DFT results

* Ag3AuC4N4S4 [Pm]: PBEsol volume 19.9 Å³/atom
* W<sub>2</sub>MoS<sub>3</sub>Se<sub>3</sub> [Cm]: r2SCAN+D3(BJ) hole mass (harmonic mean over directions) 0.757 m_e
* MgTiIrGa [F-43m]: PBEsol (remark: doubtful) static dielectric constant 36.9
* CdHg<sub>3</sub>ZnS<sub>5</sub> [R3m], at 2 GPa: GW (G₀W₀@r2SCAN) computed smallest direct gap 0.778 eV